Computed values

| Compound | Symmetry | System | Theory | Result |
|---|---|---|---|---|
| PtPdGe2 | Pmn21 | - | PBEsol | a-axis lattice constant 3.652 Å; b-axis lattice constant 5.715 Å; lattice constant c 6.135 Å |
| RuIr | P-6m2 | Fe substituting for Ru, 12.5% Fe | PBEsol | a-axis lattice constant 2.703 Å; lattice constant c 4.295 Å; average bond length at the dopant site (12 nearest neighbors) 2.671 Å; relative change in volume per atom -0.890 % |
| TlBi | F-43m, no. 216 | - | PBE | a-axis lattice constant 6.992 Å; ρ 8.033 g/cm3; mean nearest-neighbour (NN) spacing 3.028 Å; shortest interatomic distance d_min 3.028 Å |
| Sb (elemental antimony) | - | (10-11) film, thickness ≈ 11 Å | PBE | a-axis lattice constant 4.377 Å; b-axis lattice constant 8.066 Å; mean nearest-neighbour (NN) spacing 2.968 Å; separation of the outermost nuclei along the surface normal 8.963 Å |
| rock-salt lanthanum monotelluride | Fm-3m, no. 225 | Hf_La, 1 in every 16 substituted | PBE | a-axis lattice constant 6.446 Å; average bond length at the dopant site (6 nearest neighbors) 3.044 Å; relative change in volume per atom -1.915 % |
| PtCoAl | I4mm, no. 107 | - | PBEsol | a-axis lattice constant 2.751 Å; lattice constant c 10.10 Å; ρ 12.20 g/cm3; mean nearest-neighbour (NN) spacing 2.508 Å; shortest interatomic distance d_min 2.452 Å |
| TiSn3S8 | R-3m | Te substituting for S (next to 2 Sn and 1 Ti), 1 in 16 | r2SCAN | a-axis lattice constant 7.396 Å; lattice constant c 17.74 Å; average bond length at the dopant site (3 nearest neighbors) 2.879 Å; relative change in volume per atom 2.996 % |
| Ag3As | P63cm | - | PBEsol | a-axis lattice constant 7.756 Å; lattice constant c 8.160 Å |